Interstitial F in InGaZnO4 (P2/m) (with its cations ordered, net spin 2 μB at charge +1 and 1 μB at charge 0, in a metastable form at charge 0) was studied in DD-r²SCAN (remark: the same atoms are lower as another defect; such values missed their lab check), where its vertical emission energy if radiative (electron capture at charge +1) equals 1.57 eV and its vertical photoionization energy (hole release from charge +1) equals 2.51 eV.

Within HSE06 ΔSCF on r²SCAN+rVV10 geometries, a C atom (in C9H24HfN3; bonded to 3 H and C; one of 3 alike) of the adsorbed product of the step O-H* + Hf(NEtMe)4 → O-Hf(NEtMe)3* + HNEtMe on hydroxylated monoclinic HfO2(001), with 7.6 bridging OH per nm² (coverage 0.95 per nm²) (remark: not checked against measurements; the product may have lower forms) is found to have a core-level C 1s binding-energy shift (relative to C bonded to 3 H and C in gaseous Hf(NEtMe)4) of -0.37 eV.

a single Rh adatom at an A step (with a square microfacet), with Ta in every second site of its edge, of Rh(111) was studied in transition-state theory on r²SCAN+rVV10 with PBEsol's prefactor (remark: this method missed its lab check on barriers; the slab's magnetism may be an artefact; the added element's arrangement is assumed), where its rate per path of descending the step by a hop (25 °C) equals 200 s⁻¹, its rate per path of descending the step by a hop (100 °C) equals 21000 s⁻¹, its rate per path of descending the step by a hop (250 °C) equals 4.4e+06 s⁻¹ and its rate per path of descending the step by a hop (400 °C) equals 8.4e+07 s⁻¹.

Al(NMe2)3 adsorbed on hydroxylated anatase TiO2(001), with 4.7 terminal OH per nm² (adsorbed as the whole molecule, 0.78 per square nanometre) was studied in HSE06-D3//r²SCAN+rVV10 (remark: not checked against measurements; the real surface's reconstruction is left out; counts from the monomer, though the vapour can be largely dimers; at best metastable, as a reacted form is lower in r2SCAN+rVV10), where its adsorption energy (negative if bound) equals -2.15 eV.

K adsorbed on free-standing single-layer 2H-MoTe<sub>2</sub> was studied in r²SCAN+rVV10 (remark: a carrier spreads over the cell; such values missed their lab check), where its transition level above valence band (0/-1) equals 1.44 eV, its transition level below conduction band (0/-1) equals -0.27 eV and its transition level relative to the vacuum level (0/-1) equals -3.63 eV.

The reaction HCl(g) → Cl(surface) + 1/2 H2(g) on Cl/Cu(111) with 9.1 Cl atoms nm⁻² adsorbed on the originally clean surface (0.66 nm² supercell) was studied in rev-vdW-DF2//r²SCAN+rVV10 (remark: r2SCAN+rVV10 missed its lab check), where its mean reaction energy (from zero up to this coverage) equals -0.73 eV.

*AlClF<sub>2</sub> → *AlClF + *F on Al<sub>3</sub>Ta(110) (Al-terminated) was studied in r²SCAN+rVV10//rev-vdW-DF2 (remark: the same calculation in rev-vdW-DF2 missed its lab check; the top lies below the separated reactants or products), where its activation barrier from the adsorbed reactant equals 0.86 eV and its energy of the transition state relative to the gas-phase reactant equals -1.84 eV.

the gas-phase oxidative addition RhCl(CO) + SiH4 → RhH(SiH3)Cl(CO) was studied in PBE0-D3(BJ)//ωB97X-D3(BJ) (remark: the same calculation in ωB97M-V missed its lab check on transition metals' reaction enthalpies), where its reaction enthalpy at 298 K equals -175.2 kJ/mol.